Hg2OCl2 (P21/c, No. 14)
functional: r2SCAN+D4
volume: 22.3 Å³ per atom

SnCd4Zr5B8 (R3m, No. 160)
functional: r2SCAN
volume: 14.3 Å³ per atom